Crystal & Symmetry & Theory & Shortest distance from Mo to another atom [Å] \\
\hline
LiMoP2O8 & P21/c & DFT (PBE) & 1.889 \\